GaInO5Sn in P2/m; the study of doping limits (r²SCAN+rVV10, against HSE06's band edges); n-type doping limit below the conduction-band bottom: -0.18 eV; p-type doping limit above the valence-band top: 2.35 eV; lower doping limit: -0.18 eV
BaYFe2O5 in Pmma; HSE06; computed band gap: 2.0 eV